With PBE0-D3(BJ)//ωB97X-D3(BJ), we obtain for the gas-phase dissociative electron attachment e⁻ + LaCl2(OiPr) → LaCl(OiPr)⁻ + Cl (remark: not checked against measurements) a 0 K thermochemical limit for the reaction of 4.39 eV.
With B2GP-PLYP-D3(BJ)//ωB97X-D3(BJ), we obtain for the gas-phase dissociative ionization e⁻ + Mo(NtBu)2(OH)2 → Mo(NtBu)(OH)2⁺ + NtBu + 2 e⁻ (remark: not checked against measurements) a 0 K thermochemical limit for the reaction of 11.70 eV.
With r2SCAN-D4//ωB97X-D3(BJ), we obtain for the electron-induced heterolytic dissociation ZnCl2(AsH3) → ZnCl2⁻ + AsH3⁺ in the gas phase (remark: not checked against measurements) a 0 K thermochemical limit for the reaction of 8.85 eV.
Calculations on the gas-phase dissociative ionization e⁻ + CuHF → CuF⁺ + H + 2 e⁻ with CCSD(T)//ωB97X-D3(BJ) (remark: not checked against measurements) yield a 0 K thermochemical limit for the reaction of 12.35 eV.
With r2SCAN-D4//ωB97X-D3(BJ), we obtain for the gas-phase DEA reaction SiCl2(NCO) + e⁻ → SiCl(NCO) + Cl⁻ (remark: not checked against measurements) a 0 K thermochemical limit for the reaction of -0.39 eV.
Calculations on the gas-phase dissociative ionization e⁻ + WOCl4(PMe3) → WOCl4⁺ + PMe3 + 2 e⁻ with ωB97M-V//ωB97X-D3(BJ) (remark: not checked against measurements) yield a 0 K thermochemical limit for the reaction of 11.45 eV.
With ωB97M-V//ωB97X-D3(BJ), we obtain for the gas-phase ion-pair formation e⁻ + Hhfac → CF3C(O)CHC(CF2)OH⁺ + F⁻ + e⁻ (parent molecule: hexafluoroacetylacetone (enol)) (remark: not checked against measurements) a 0 K thermochemical limit for the reaction of 10.01 eV.
Calculations on the gas-phase dissociative ionization e⁻ + OsCp2 → OsCp⁺ + Cp + 2 e⁻ with r2SCAN-D4//ωB97X-D3(BJ) (remark: not checked against measurements) yield a 0 K thermochemical limit for the reaction of 12.74 eV.
Calculations on the gas-phase dissociative ionization e⁻ + GaMe2Br → GaMeBr + CH3⁺ + 2 e⁻ with PBE0-D3(BJ)//ωB97X-D3(BJ) (remark: not checked against measurements) yield a 0 K thermochemical limit for the reaction of 13.06 eV.
Calculations on the gas-phase DEA reaction TeI3 + e⁻ → TeI2 + I⁻ with B2GP-PLYP-D3(BJ)//ωB97X-D3(BJ) (remark: not checked against measurements) yield a 0 K thermochemical limit for the reaction of -2.26 eV.
Calculations on free-electron attachment to gas-phase Pd(CO) producing the atomic palladium anion and neutral CO with r2SCAN-D4//ωB97X-D3(BJ) (remark: not checked against measurements) yield a 0 K thermochemical limit for the reaction of 1.64 eV.
With r2SCAN-D4//ωB97X-D3(BJ), we obtain for dissociative electron attachment to gas-phase RuOBr yielding RuBr⁻ + O (remark: not checked against measurements; a ground state's spin is unsure) a 0 K thermochemical limit for the reaction of 3.62 eV.
Calculations on the gas-phase dissociative ionization e⁻ + MnCl(CO)2 → Mn(CO)2 + Cl⁺ + 2 e⁻ with r2SCAN-D4//ωB97X-D3(BJ) (remark: not checked against measurements) yield a 0 K thermochemical limit for the reaction of 16.83 eV.
With PBE0-D3(BJ)//ωB97X-D3(BJ), we obtain for the gas-phase dissociative electron attachment e⁻ + InMe → In⁻ + CH3 (remark: not checked against measurements; an atom's spin-orbit lowering may be too small) a 0 K thermochemical limit for the reaction of 1.77 eV.
Calculations on the gas-phase ion-pair formation e⁻ + Hdmae → CH2NMe2⁺ + CH2OH⁻ + e⁻ (parent molecule: 2-dimethylaminoethanol) with ωB97M-V//ωB97X-D3(BJ) (remark: not checked against measurements) yield a 0 K thermochemical limit for the reaction of 9.07 eV.
Calculations on the dissociative ionization channel Sn(allyl)(g) + e⁻ → Sn⁺(g) + allyl(g) + 2 e⁻ with r2SCAN-D4//ωB97X-D3(BJ) (remark: not checked against measurements) yield a 0 K thermochemical limit for the reaction of 9.26 eV.